DFT results

crystal; space group; system; measured; theory; remark; result
CsBr; #225; on the lattice of CsI; unstrained CsBr (Pm-3m): static permittivity = 6.6; DFT (LDA); -; static εr 8.5
PdO; #131; on the lattice of NiO; -; SevenNet-0 (machine-learned potential); without LO-TO splitting; maximum zone-center phonon frequency (no LO-TO splitting) 662 1/cm
Ge₂CSe₆; #21; -; -; DFT-PBE; -; formation energy per atom 0.29 eV per atom
CoMoRuAu; F-43m; at 2 GPa; -; SCAN; doubtful; net spin moment 0.52 μB per atom
MgZn4O8; F-43m; on the lattice of MgMn4O8; -; revPBE; doubtful; electronic density of states near the Fermi level (within about 0.4 eV) 1.138 states/eV per atom
Ba₂Cd₂BiAsF₂; #99; -; -; PET-MAD-S 1.6+D3(BJ) (machine-learned potential); -; atomic volume 24.7 Å³/atom
NaCl-type PaN; -; -; -; DFT (r2SCAN); doubtful; mean magnitude of the group velocity on the Fermi surface 3.789 10⁵ m/s
Li₅NCl₂; #166; -1.5% uniaxial strain along [1-100]; -; DFT (r2SCAN); -; "cell parameter a 3.585 Å; c lattice constant 28.63 Å; mass per unit volume 1.852 g/cc; average nearest-neighbour interatomic distance 2.171 Å; distance from chlorine to the closest atom in its first coordination shell 2.494 Å; largest Cl–ligand distance in the first coordination shell 2.563 Å"